Computed values

We ran r2SCAN on triclinic barium aluminum nitride (Ba₃Al₃N₅) [P1̄] and found that its largest principal value of the r2SCAN BTE lattice thermal conductivity tensor at 300 K is 4.86 W m⁻¹ K⁻¹.

When Pb2TeO5 [C2/c] is calculated with r2SCAN, the largest principal value of the r2SCAN BTE lattice thermal conductivity tensor at 300 K is 1.93 W m⁻¹ K⁻¹.